{"formula": "ordered Mg0.4Zn0.6S0.8Se0.2", "sg": "#44", "case": "neutral V_S (site 4 of 4), cell size N_atoms = 30", "xc": "HISS", "calculated widest band gap in the vicinity of the Fermi level [eV]": 3.085, "calculated energy gap between occupied and unoccupied states [eV]": 3.085}
{"formula": "Ga6SbAs5", "sg": "P31m", "xc": "PBEsol", "mean atomic volume [A^3/atom]": 23.9}
{"formula": "Li2SnPb3Cl10 (lithium tin lead chloride)", "sg": "#1", "xc": "PBEsol", "E_f [eV atom⁻¹]": -1.29}
{"formula": "MnFe2F8 (manganese iron fluoride)", "sg": "#121", "case": "(110) facet, t_film = 10.0 Å", "xc": "BEEF-vdW", "remark": "not the ground state; doubtful: the result may owe much to the strain of another method's geometry", "magnetic moment [μ_B/atom]": 1.34}